Calculated properties

- Pb6S5Se [P2/m], neutral selenium-on-sulfur antisite (Se_S) (site 3 of 3), 24-atom simulation cell: r2SCAN average outward movement of the atoms coordinating the defect site 0.050 Å, largest displacement of a host atom 0.052 Å
- rhombohedral GeTe, neutral vacancy on the tellurium sublattice (V_Te), biaxially strained by +1% in the (0001) plane, cell of 32 atoms: PBEsol average outward movement of the atoms coordinating the defect site -0.204 Å, largest displacement of a host atom 0.692 Å
- Pt5Ga3 [Cmmm], neutral Pt vacancy (next to 6 Ga and 7 Pt), 32-atom cell: r2SCAN average outward movement of the atoms coordinating the defect site -0.074 Å, largest displacement of a host atom 0.176 Å
- In3PSb2 [Cm], neutral vacancy on the indium sublattice (V_In) (next to 2 P and 2 Sb), 30-atom simulation cell: PBEsol average outward movement of the atoms coordinating the defect site -0.351 Å, largest displacement of a host atom 0.569 Å
- chalcopyrite CuAlSe2 [I-42d], neutral Se vacancy, 32-atom cell: PBE average outward movement of the atoms coordinating the defect site 0.089 Å, largest displacement of a host atom 0.648 Å
- Pb4Se3Te [R-3m], neutral Se-on-Te antisite, 32-atom cell: PBEsol average outward movement of the atoms coordinating the defect site -0.091 Å, largest displacement of a host atom 0.094 Å
- IrAl [P3m1], neutral Ir vacancy (site 2 of 4), under -3% of biaxial strain in the (0001) plane, 32-atom cell: PBE average outward movement of the atoms coordinating the defect site -0.039 Å, largest displacement of a host atom 0.125 Å
- SrHBr [P4/nmm], neutral vacancy on the hydrogen sublattice (V_H), 24-atom simulation cell: r2SCAN average outward movement of the atoms coordinating the defect site 0.033 Å, largest displacement of a host atom 0.034 Å
- TaWMoSi6 [Fmm2], neutral vacancy on the silicon sublattice (V_Si) (next to 1 Mo, 5 Si, 3 Ta and 1 W), 27-atom simulation cell: r2SCAN average outward movement of the atoms coordinating the defect site 0.010 Å, largest displacement of a host atom 0.073 Å
- rock-salt ZrC [Fm-3m], neutral vacancy on the zirconium sublattice (V_Zr), 32-atom simulation cell: PBE average outward movement of the atoms coordinating the defect site 0.105 Å, largest displacement of a host atom 0.105 Å
- YScAl2N4 [P2/m], neutral vacancy on the yttrium sublattice (V_Y), 32-atom simulation cell: PBEsol average outward movement of the atoms coordinating the defect site 0.039 Å, largest displacement of a host atom 0.143 Å
- ordered W0.5Mo0.5SSe [P3m1], neutral selenium-on-molybdenum antisite (Se_Mo), biaxially strained by -1.5% in the (0001) plane, cell of 24 atoms: rVV10 average outward movement of the atoms coordinating the defect site 0.167 Å, largest displacement of a host atom 0.241 Å